Calculated properties

Q: What does r2SCAN with a full core hole give for an O atom (neighbours Zn at 1.83 Å (which has 3 O), Zn at 1.94 Å (4 O), In at 2.03 Å (5 O)) in reduced-density amorphous InGaZnO₄ (ρ = 4.75 g cm⁻³) (undefected host, quenched structure no. 2, broadening width 1 eV, energies corrected to reproduce the experimental peak in ZnO) (remark: such values missed their lab check; a learned potential made the glass)?
A: The oxygen K-edge photoabsorption onset (defined by σ reaching 0.25 Mb) is 531.41 eV, the centroid energy of the O K-edge absorption spectrum between 528 and 548 eV is 538.54 eV, the position of the 1st of 2 absorption peaks at the O K edge is 533.7 eV and the position of the 2nd of 2 oxygen K-edge absorption peaks is 537.2 eV.

Task: estimate the r2SCAN with a full core hole result for an O atom (neighbours Zn at 1.93 Å (which has 4 O), In at 2.09 Å (5 O), In at 2.14 Å (6 O); 2.01 Å from the defect) at an O vacancy (charge +2; the missing O was bonded to 2 In and 2 Zn; nearest metals Zn at 1.8 Å, In at 2.3 Å, Zn at 2.9 Å, In at 2.9 Å and Zn at 3.2 Å) in a-In–Ga–Zn–O with cation ratio In:Ga:Zn = 2:1:2 (1 eV broadening applied, energy calibrant: measured ZnO peak) (remark: such values missed their lab check; a learned potential made the glass).
Answer: oxygen K-edge photoabsorption onset (defined by σ reaching 0.25 Mb) 530.93 eV, centroid energy of the O K-edge absorption spectrum between 528 and 548 eV 538.30 eV, position of the 1st of 6 absorption peaks at the O K edge 532.0 eV, position of the 2nd of 6 oxygen K-edge absorption peaks 533.9 eV, energy of the 3rd of 6 absorption maxima at the oxygen K edge 537.5 eV and O K-edge XAS peak position (4th of 6 peaks) 539.2 eV